compound	space group	system	experiment	theory	remark	result
ZnCN2	I-42d	(110) surface, 9.3 Å film	-	EV93	-	E_vac − E_CBM 2.15 eV
tetragonal Cs₂N₃Cl	P4/mbm, tetragonal	-	-	DFT (r2SCAN)	-	enthalpy of formation -0.90 eV/atom
rhombohedral CaCu₃	R-3m, rhombohedral	(11-20) slab, 6.2-Å-thick slab	-	DFT-PBEsol	-	work function Φ 3.98 eV
Sc2GeS	R-3m	As substituting for S, 1 in 7	-	hybrid DFT (HSE06)	doubtful	substitution energy E_sub 1.33 eV
Hf3S2SeTe3	P31m	sheet, 2 layers	-	DFT (LDA)	-	DOS within ~0.2 eV of E_F 0.217 states/eV per atom
tetragonal Ti₄Fe₅Ga	P4/mmm, tetragonal	(1 1 0) slab, 4.1-Å-thick slab	-	r2SCAN+rVV10	doubtful	net spin moment 0.54 Bohr magnetons per atom
hexagonal Y₆MnSn₂	P-62m, hexagonal	(10-10) slab, 20.9-Å-thick slab	-	DFT-PBEsol	-	net spin moment 0.01 Bohr magnetons per atom
Zr₃Se₄Te₂	-	neutral Se vacancy (site 2 of 2) in a sheet, 27-atom cell, chemical potentials of the pure elements	-	DFT (r2SCAN)	-	E_form 3.30 eV
Co3Zn	R-3m	(11-20) surface, 5.0 Å film	-	hybrid DFT (HSE06)	-	computed electronic band gap 0.00 eV
Gd3YCu2O8	Amm2	-	-	DFT-PBEsol	-	crystal density 7.810 g cm⁻³; mean nearest-neighbour distance 2.104 angstrom; length of lattice vector a 5.438 angstrom; lattice constant b 5.438 angstrom; length of lattice vector c 11.73 angstrom; Gd–neighbour distance averaged over the 4 closest atoms 2.255 angstrom
orthorhombic BiAlO₃	Pnma, orthorhombic	(1 0 0) slab, 5.4-Å-thick slab	-	BEEF-vdW	-	computed direct gap E_g,dir 2.891 eV
orthorhombic Ir₂Rh	Immm, orthorhombic	Fe dopant on a Rh site, site fraction 1/9	-	r2SCAN+rVV10	doubtful	total spin moment m_s of the cell 2.478 μB
orthorhombic Sc₃Se	Cmcm, orthorhombic	-	-	DFT (r2SCAN)	-	DOS within ~0.4 eV of E_F 0.928 states/eV per atom; shear modulus (VRH average) 43.63 GPa; Young's modulus E in the Hill approximation 109.0 GPa; ν (Hill average) 0.249; polycrystalline longitudinal sound velocity 5.598 km/s; polycrystalline transverse sound velocity 3.235 km/s
rhombohedral SrTiF₆	R-3m, rhombohedral	(11-20) slab, 3.6-Å-thick slab	-	hybrid DFT (HSE06)	-	mean nearest-neighbour distance 1.944 angstrom; slab thickness d between the centres of the outermost atoms 2.521 angstrom; minimum distance between any two atoms 1.866 angstrom
tetragonal UPS	P4/nmm, tetragonal	-	ordered moment = 1.6 μB (ZrSiS type, for U)	M06-SX	-	highest spin moment of any atom 2.029 μB
hexagonal Hf₃RhCo₂Al₃	P-62m, hexagonal	(10-10) slab, 11.9-Å-thick slab	-	DFT (LDA)	-	computed electronic band gap 0.00 eV
trigonal Ti₂Mo₂S₅Te₃	P3m1, trigonal	neutral S vacancy (site 3 of 5), 36-site supercell	-	r2SCAN+rVV10	-	DOS within ~0.4 eV of E_F 0.319 states/eV per atom
K2AgAuTe2	P-6m2	(11-20) surface, 4.7 Å film	-	r2SCAN+D4+SOC	-	E_vac − E_CBM 2.02 eV
tetragonal FePt₄Pd	P4/mmm, tetragonal	(1 1 0) slab, 7.7-Å-thick slab	-	hybrid DFT (HSE06)	doubtful: it includes the strain energy of another functional's geometry	surface energy per unit area 1.92 J/m2
Ta4Rh3	P6/mmm	neutral Ta-on-Rh antisite, 28-atom cell, Ta-rich	-	r2SCAN+D3(BJ)-ATM	doubtful: it includes the strain energy of another functional's geometry	E_form 0.24 eV
monoclinic VIr₈Ni₂	C2/m, monoclinic	-	-	MS1	doubtful: it includes the strain energy of another functional's geometry	enthalpy of formation -0.15 eV/atom
monoclinic PbCd₅S₂Se₄	Cm, monoclinic	neutral S vacancy (3-fold site), 36-site supercell	-	DD-PBE0+SOC	-	computed width of the largest electronic gap close to E_F 1.554 eV; computed E_LUMO − E_HOMO 1.554 eV
monoclinic Sc₆As₂PSb₂Bi	C2/m, monoclinic	-	-	PET-MAD-S 1.6 (machine-learned potential)	-	polycrystalline transverse sound velocity 3.032 km/s; Debye temperature from elastic constants 352.9 K
monoclinic BaNpP₂O₈	C2/c, monoclinic	neutral O vacancy (site 4 of 4), 48-atom cell, chemical potentials of the pure elements	-	hybrid DFT (HSE06)	doubtful: it includes the strain energy of another functional's geometry	E_form 4.82 eV
Sc2AlNbO7	Cm	(010) surface, 13.3 Å film	-	hybrid DFT (HSE06)	-	E_vac − E_CBM 1.88 eV
tetragonal InAsS₄	I-4, tetragonal	Ga dopant on an In site, site fraction 1/5	-	vdW-DF-C09	doubtful: it includes the strain energy of another functional's geometry	substitution energy E_sub -0.36 eV
Nb12Pd3In	Pmmm	neutral Nb vacancy (site 1 of 5), 32-atom cell, from the pure elements	-	hybrid DFT (HSE06)	doubtful: it includes the strain energy of another functional's geometry	E_form 2.77 eV
tetragonal SrCaAg	I4mm, tetragonal	-	-	DFT-PBEsol	-	second-order elastic constant C13 16.34 GPa; second-order elastic constant C33 37.43 GPa; second-order elastic constant C44 14.94 GPa; ν (Hill average) 0.276; polycrystalline longitudinal sound velocity 3.256 km/s; polycrystalline transverse sound velocity 1.811 km/s
rhombohedral Ba₂ScBiO₆	R-3, rhombohedral	-	-	DFT-PBEsol	-	length of lattice vector a 5.912 angstrom; length of lattice vector c 14.44 angstrom; crystal density 7.122 g cm⁻³; mean nearest-neighbour distance 2.231 angstrom; Ba–neighbour distance averaged over the 12 closest atoms 2.955 angstrom
cubic Ti₄Co₇Ge₆	Im-3m, cubic	-	-	MS1	doubtful: the average over energy may be far from the value at the Fermi level itself, and can even change the other way	DOS within ~0.4 eV of E_F 0.776 states/eV per atom
Li2PbGeCl6	R3	Ni substituting for Li (site 1 of 2), 1 in 6	-	DFT (r2SCAN)	-	total spin moment m_s of the cell 1 μB; highest spin moment of any atom 1.003 μB
CaPS3	-	neutral P vacancy in a sheet, 40-atom cell	-	DFT-PBEsol	doubtful	ionization potential 4.41 eV